DFT (PBE) gives a (110)-oriented film of GaSb (gallium(III) antimonide) (thickness ~9 Å, As replacing the outermost Sb atoms) a conduction band minimum below the vacuum level of 4.2 eV.

DFT (PBE) gives a (110)-oriented surface of HfS2 (hafnium(IV) sulfide) (I-42d) (7.8 Å thick film) (remark: doubtful: the cells may differ in a second way, such as a distortion that only some of them made, so their differences needn't come from the stated change) a conduction band minimum below the vacuum level of 4.8 eV.

DFT (PBE) predicts that the rutile titanium(IV) oxide(100) surface (P42/mnm) (6.9 Å thick film) has a conduction band minimum below the vacuum level of 5.7 eV. Experimentally, TiO2 (rutile, P42/mnm) has an electron affinity of 4 eV.

r2SCAN+D3(BJ) gives the Al3PAs2(11-20) surface (P3m1) (8.0 Å thick film) a conduction band minimum below the vacuum level of 4.2 eV.